Simulation summary

[r²SCAN+rVV10] isolated Co adatom on Al(111) whose top layer contains Ir at a fraction of 1/4 (remark: not checked against measurements; the search for paths was incomplete; a lower site may have been missed; the adatom is metastable, as it's lower once it enters or rearranges the surface; a saddle lies slightly off the traced path; the added element's arrangement is assumed): energy barrier for the exchange mechanism with a surface atom = 0.047 eV